Task: estimate the ωB97M-V/SMD//B3LYP-D4 with no outer waters result for [Ni(CH2N5)2(OH)(H2O)3]- (solvent: water) (octahedral, triplet, ligand bound by 2 ring N; ligand, in any protonation state: 5-aminotetrazolate) (remark: a species may have a lower form).
Answer: net atomic charge of nickel from intrinsic atomic orbitals 1.34 e, mean intrinsic atomic orbital charge per 5-aminotetrazolate ligand -0.84 e, average intrinsic atomic orbital (IAO) charge per coordinated water molecule 0.01 e, hydroxide ligand IAO charge -0.70 e, intrinsic atomic orbital (IAO) charge of the most positive hydrogen 0.421 e and Ni atomic spin density 1.75